r²SCAN run on lanthanum sulfochloride (P4/nmm, No. 129) finished: crystallographic density Dx = 4.17 g/cm³, signed distance to the hull of all other phases (positive above) = 26 meV per atom, cohesive energy of the solid = 5.35 eV per atom [experiment: LaSCl (orthorhombic, α-CeSI type, Pbca): density 4.16 g/cm³ (X-ray density, X-ray powder diffraction)]
r²SCAN run on Sr6ScAl(BO3)6 (R-3, No. 148) finished: crystallographic density Dx = 4.19 g/cm³, signed distance to the hull of all other phases (positive above) = -17 meV per atom, cohesive energy of the solid = 6.48 eV per atom
r2SCAN+rVV10 run on PrIrTe (F-43m, No. 216) finished: crystallographic density Dx = 10.24 g/cm³, signed distance to the hull of all other phases (positive above) = 307 meV per atom
r²SCAN run on Pb2YSbO6 (P2/c, No. 13) finished: crystallographic density Dx = 8.29 g/cm³, cohesive energy of the solid = 4.97 eV per atom
r²SCAN run on Y2Te2O7 (P2/c, No. 13) finished: crystallographic density Dx = 5.50 g/cm³, signed distance to the hull of all other phases (positive above) = 73 meV per atom, cohesive energy of the solid = 5.34 eV per atom
r2SCAN+U run on CrTiO5 (Pnma) finished: crystallographic density Dx = 3.14 g/cm³, signed distance to the hull of all other phases (positive above) = 48 meV per atom
r²SCAN run on BiPdTe (P213) finished: crystallographic density Dx = 9.68 g/cm³, signed distance to the hull of all other phases (positive above) = -29 meV per atom, cohesive energy of the solid = 3.23 eV per atom, DOS(EF) = 0.46 per eV per atom [experiment: density 10 g/cm³ (michenerite, X-ray density, approximate)]
r²SCAN run on δ′-strontium metasilicate (P2_1/c, No. 14) finished: crystallographic density Dx = 3.98 g/cm³, signed distance to the hull of all other phases (positive above) = 26 meV per atom, cohesive energy of the solid = 6.24 eV per atom [experiment: SrSiO3 (monoclinic, C2/c): density 3.65 g/cm³]
r2SCAN+rVV10 run on α-Bi5O7I finished: crystallographic density Dx = 8.57 g/cm³, signed distance to the hull of all other phases (positive above) = -12 meV per atom, cohesive energy of the solid = 3.94 eV per atom
r²SCAN run on MgGa2Te4 (Pc, No. 7) finished: crystallographic density Dx = 4.89 g/cm³, signed distance to the hull of all other phases (positive above) = 5 meV per atom, cohesive energy of the solid = 2.95 eV per atom
r²SCAN run on Ni2GeSi3 (R-3m) finished: crystallographic density Dx = 5.58 g/cm³, signed distance to the hull of all other phases (positive above) = 55 meV per atom, cohesive energy of the solid = 4.81 eV per atom, DOS(EF) = 0.26 per eV per atom
GGA-PBEsol run on BaFe3Ga3 (P2_1/m, No. 11) finished: crystallographic density Dx = 7.01 g/cm³, signed distance to the hull of all other phases (positive above) = 174 meV per atom, DOS(EF) = 0.70 per eV per atom
r2SCAN+U run on ZnV3O8 (C2/c, No. 15) finished: crystallographic density Dx = 3.88 g/cm³, signed distance to the hull of all other phases (positive above) = -3 meV per atom
r2SCAN+rVV10 run on Sc2PdSb2 (R3m, No. 160) finished: crystallographic density Dx = 6.32 g/cm³, signed distance to the hull of all other phases (positive above) = 61 meV per atom, cohesive energy of the solid = 4.77 eV per atom, DOS(EF) = 0.19 per eV per atom
r2SCAN+rVV10 run on Rb5Li4CuMg2Zn3TeS9 (P1, No. 1) finished: crystallographic density Dx = 3.49 g/cm³, signed distance to the hull of all other phases (positive above) = 26 meV per atom, cohesive energy of the solid = 3.46 eV per atom
r2SCAN+rVV10 run on CaMg3Se4 (P4/mmm, No. 123) finished: crystallographic density Dx = 4.08 g/cm³, signed distance to the hull of all other phases (positive above) = 38 meV per atom, cohesive energy of the solid = 3.96 eV per atom
r²SCAN run on Mn4CoBi4 (C2/m, No. 12) finished: crystallographic density Dx = 9.38 g/cm³, cohesive energy of the solid = 2.97 eV per atom, DOS(EF) = 0.401 per eV per atom
r²SCAN run on La3Y2Al3O12 (Ia-3d) finished: crystallographic density Dx = 5.27 g/cm³, signed distance to the hull of all other phases (positive above) = 47 meV per atom, cohesive energy of the solid = 6.88 eV per atom
r2SCAN+rVV10 run on Ba2CaCu2Si2 (R-3m, No. 166), no spin finished: crystallographic density Dx = 4.16 g/cm³, cohesive energy of the solid = 3.87 eV per atom, DOS(EF) = 0.582 per eV per atom
r²SCAN run on Cd4Ta2O9 (P-3c1) finished: crystallographic density Dx = 8.09 g/cm³, signed distance to the hull of all other phases (positive above) = 81 meV per atom, cohesive energy of the solid = 5.14 eV per atom
r²SCAN run on K3SbO4 (P2/c, No. 13) finished: crystallographic density Dx = 3.88 g/cm³, signed distance to the hull of all other phases (positive above) = 37 meV per atom, cohesive energy of the solid = 3.76 eV per atom
r2SCAN+rVV10 run on KNaMgSnSe4 (P422, No. 89) finished: crystallographic density Dx = 4.18 g/cm³, cohesive energy of the solid = 3.37 eV per atom
r²SCAN run on FeGa (R-3m, No. 166) finished: crystallographic density Dx = 7.85 g/cm³, signed distance to the hull of all other phases (positive above) = 11 meV per atom, cohesive energy of the solid = 3.86 eV per atom, DOS(EF) = 0.48 per eV per atom
r²SCAN run on alpha-zinc(II) sulfate finished: crystallographic density Dx = 3.91 g/cm³, signed distance to the hull of all other phases (positive above) = -50 meV per atom, cohesive energy of the solid = 4.20 eV per atom [experiment: density 3.883 g/cm³ (zinkosite, 298 K), cohesive energy 2389 kJ/mol (standard enthalpy of atomisation at 298 K)]